{"formula": "bond-breaking step that turns adsorbed SiH2I into adsorbed SiHI plus hydrogen adatom on Ni/Si-terminated NiSi(111)", "xc": "RPBE//rev-vdW-DF2", "remark": "not checked against measurements", "ΔE_rxn (species adsorbed separately) [eV]": -0.52}